Calculated properties

We ran r2SCAN+U on NaMnSi2O6 (space group C2/c) and found that its elastic constant C11 is 253 GPa, its elastic constant C12 is 94.7 GPa, its elastic constant C13 is 51.7 GPa, its elastic constant C22 is 220 GPa, its elastic constant C23 is 68.3 GPa and its elastic constant C33 is 265 GPa.
When Sc2Co2Ge (space group No. 71) is calculated with r2SCAN, the elastic constant C44 is 31.1 GPa, the elastic constant C55 is 52.8 GPa and the elastic constant C66 is 76.8 GPa.
We ran r2SCAN+rVV10 on Ba7Sb4O (space group No. 12) and found that its elastic constant C44 is 19.9 GPa, its elastic constant C55 is 11.0 GPa, its elastic constant C66 is 10.3 GPa, its elastic constant C15 is 6.3 GPa, its elastic constant C25 is 0.1 GPa and its elastic constant C35 is 1.8 GPa.
We ran r2SCAN on BaMg2V2O8 (space group R-3) and found that its elastic constant C11 is 183 GPa, its elastic constant C12 is 68.3 GPa, its elastic constant C13 is 43.1 GPa, its elastic constant C33 is 71.6 GPa, its elastic constant C44 is 49.7 GPa and its elastic constant C14 is -8.5 GPa.